gaseous Hf(NMe2)2(OH)⁻, singlet, anion of: bis(dimethylamido)(hydroxo)hafnium | ωB97X-D3(BJ) | Hirshfeld partial charge on hafnium: 0.11 e | sum of Hirshfeld atomic charges within each NMe2 ligand: -0.37 e | Hirshfeld charge on the OH ligand: -0.38 e